1. monoclinic Ta2YLuO8 (space group P2, no. 3): GGA-PBE energy of formation -3.29 eV/atom
2. trigonal BiNbBr (space group P3m1, no. 156): PBE+D3(BJ) energy of formation -0.33 eV/atom
3. rhombohedral ordered Hf0.8Zr0.2N (space group R-3m, no. 166): MACE-MPA-0 (machine-learned potential) energy of formation -1.81 eV/atom
4. chalcopyrite SnMgAs2 (space group I-42d, no. 122): GGA-PBE energy of formation -0.31 eV/atom
5. monoclinic AlGa2P3 (space group Cm, no. 8): MS2 (remark: doubtful: it includes the strain energy of another functional's geometry) energy of formation -0.53 eV/atom
6. rhombohedral WNi (space group R-3m, no. 166): PET-OMat-S (machine-learned potential) energy of formation 0.25 eV/atom
7. orthorhombic VWC2 (space group Pmm2, no. 25): GGA-PBE energy of formation -0.13 eV/atom
8. AsNbS4 (space group Cm): PET-OMat-S (machine-learned potential) (remark: doubtful: it includes the strain energy of another functional's geometry) energy of formation -0.35 eV/atom